Calculated properties

2H-SiC, Au replacing Si, 2.78% Au by GGA-PBEsol (remark: doubtful: the moment doesn't fit the electron count, so bands are partly filled on this k-mesh) => net spin moment of the cell 1.222 μB, largest spin moment on one atom 0.197 μB
monoclinic In3Sc4YN8 (Pm), neutral missing Sc atom (site 3 of 4), 32-atom cell by r²SCAN => net spin moment of the cell 2.996 μB, largest spin moment on one atom 0.454 μB